First-principles data

1. baddeleyite-type HfO2, Cu interstitial defect neighboring Sc replacing Hf, charge -1, spin 1/2, about C1 symmetry, nucleus: Cu with 3 O at 1.94 to 2.27 Å, 1 Sc at 2.58 Å and 3 Hf at 2.58 to 2.75 Å, part of the defect and with the most spin: PBEsol on HSE06 geometries (remark: not checked against measurements; this charge is never the stable one) ⁶³Cu NQCC (eQV_zz/h) -35.8 MHz
2. amorphous In-Ga-Zn oxide (In:Ga:Zn = 2:1:3), O atom (bonded to 1 In, 1 Ga and 2 Zn; 2.80 Å from the defect) at interstitial H (charge -1; as a hydroxyl; nearest metals Zn at 2.3 Å, Zn at 2.4 Å, Ga at 2.7 Å, Zn at 2.9 Å and Ga at 3.0 Å): r²SCAN (remark: such values missed their lab check; a learned potential made the glass; it may ionize in a larger cell; metals trap two of the electrons, and in HSE06 such forms are almost never as stable as charge +1; the sign means little, as η is near 1) NQCC C_Q for ¹⁷O -3.28 MHz, quadrupolar asymmetry parameter ηQ 0.92
3. HfZrO4 (Pc), La on Zr's site next to interstitial H, polar orthorhombic phase, Hf and Zr in alternate (001) planes, charge +1, spin 1/2, about C1 symmetry, nucleus: Zr with 7 O at 2.02 to 2.27 Å, 2.12 Å from the atom with the most spin: HSE (remark: a lower, rearranged state exists; the isotropic part lacks core polarization) ⁹¹Zr dipolar hyperfine term T (A∥ = a_iso + 2T) -0.80 MHz
4. gaseous IrS2, name: iridium disulfide: binary-encounter-Bethe (BEB) theory on Hartree-Fock orbitals with an ωB97M-V threshold (remark: not checked against measurements; spin-contaminated) total electron-impact ionization cross section at 10 eV 0.109 Å²
5. a-In-Zn-O (cation ratio In:Zn = 1:2), O atom (bonded to 2 In and 2 Zn at 1.92 to 2.40 Å), sample 7, generated by quenching, no defect introduced: HSE06 on r²SCAN geometries (remark: such values missed their lab check; a learned potential made the glass; the sign means little, as η is near 1) NQCC C_Q for ¹⁷O 2.95 MHz
6. Br2 + GeH2(GeH3)2 reaction yielding GeH3Br + GeH2Br(GeH3) in water, undissociated solutes at 1 mol L⁻¹ in pure water, no explicit solvent molecules: PBE0-D3(BJ)/SMD//B3LYP-D4 (remark: checked against only a few measurements) reaction free energy at 25 °C -233.3 kJ mol⁻¹
7. interstitial F near the interface of SiO2 on Si(001) (model 2), 1.3 Å into the Si from interface 1, bonded to 2 Si at charge +1, bonded to 1 Si at charge -1: HSE (remark: one site in one model; shallow levels aren't counted; includes a wider rearrangement of the stack; its rebonding leaves an atom further out short of a bond; the defect moves or rebonds away from this site; its depth differs with its charge) stable charge state q for EF = EV (Si) 1 e, stable charge q with the Fermi energy at the bottom of the Si conduction band -1 e
8. Si(110) slab with H atoms on the remaining surface sites, band of the antisymmetric deformation of SiH3 bonded to Si (2 modes per cell) at the reacting site after the step Si2H6(g) → Si2H5* + H* (at two bonded surface atoms (bare Si and bare Ge)), 1.3 nm² per periodic cell: rev-vdW-DF2 (remark: the product may have lower forms) mean harmonic wavenumber weighted by IR intensity 911 1/cm
9. amorphous Ga2O3, Ga atom (bonded to 5 O; 2.92 Å from the defect) at interstitial H (charge -1; as a hydroxyl; nearest metals Ga at 2.5 Å, Ga at 2.6 Å, Ga at 2.9 Å, Ga at 3.2 Å and Ga at 3.2 Å): r²SCAN (remark: not checked against measurements; a learned potential made the glass; it may ionize in a larger cell; metals trap two of the electrons; without the cell's charged background, about 0.2 eV higher per unit of positive charge; with the core hole its sign may differ) initial-state Ga 1s core-level shift (CLS) from the mean Ga binding energy in the defect-free film -0.44 eV, defect-induced initial-state shift in the Ga 1s binding energy of the same atom -0.29 eV
10. α-cristobalite SiO2(101) with 4.9 single silanols per nm², band of the rock of CH3 bonded to Si (the highest in wavenumber of 3 such; 3 modes per cell) at the reacting site before the step O-SiMe3* + Al2Me6 → O-Al2Me5* + SiMe4 (earlier: SiMe3(NMe2) binds at O-H and loses NMe2 as HNMe2), 1.6 nm² cell: r²SCAN+rVV10 (remark: such values missed their lab check in r2SCAN+rVV10) mean harmonic wavenumber weighted by IR intensity 859 1/cm, harmonic frequency of the deuterated isotopologue (D replacing H) 752 1/cm
11. post-reaction complex of the ligand exchange RhCl(CO)2 + Ga(CH3)3 → Rh(CH3)(CO)2 + Ga(CH3)2Cl in the gas phase, singlet spin state: PBE0-D3(BJ)//ωB97X-D3(BJ) (remark: not checked against measurements) H(298 K) − ΣH(free reactants, 298 K) -143.6 kJ mol⁻¹
12. lone Na ad-atom on Mo(100): r²SCAN+rVV10 (remark: this method missed its lab check on barriers; the slab's magnetism may be an artefact) activation energy for adatom hopping along the easiest direction 0.099 eV